First-principles data

- Nb6PtAu (Pm-3): DFT (PBEsol) bulk modulus 214 GPa
- TaAg2 (Cmcm): r2SCAN meta-GGA bulk modulus 151 GPa
- GaGeSb2 (R-3m): DFT (PBEsol) bulk modulus 67 GPa
- KNa2AuS2 (Pnnm): N12 bulk modulus 20 GPa
- SrZrAs2O8 (C2/m): HSE06 hybrid DFT bulk modulus 55 GPa
- ordered KBaAs0.5P0.5 (P-4m2): PET-OMat-S (machine-learned potential) bulk modulus 23 GPa
- TaPt2Al (P4/mmm): PET-OMat-S (machine-learned potential) bulk modulus 211 GPa
- Cd2OTe (Pnma): DFT (PBEsol) bulk modulus 58 GPa
- FrFeF6 (R-3): HISS bulk modulus 6 GPa
- CaZrN2 (R-3m): PET-OMAD-S (machine-learned potential) bulk modulus 164 GPa
- Sc6YInO12 (R-3): MACE-MPA-0 (machine-learned potential) bulk modulus 160 GPa
- BaMgO2 (Cmcm): PET-OMAD-S (machine-learned potential) bulk modulus 93 GPa